Simulation summary

Within LDA, monoclinic (P21/c) Hf0.5Zr0.5O2 with Sn on 6.25% of the cation sites (clamped to the polar phase's (111) plane at 0% biaxial strain, in its own lowest orientation, one quasi-random Hf15Zr15Sn2O64 cell) (remark: not checked against measurements; the monoclinic phase is strongly distorted) is found to have a total energy difference with respect to the Pca2_1 ferroelectric film of 46.4 meV per formula unit.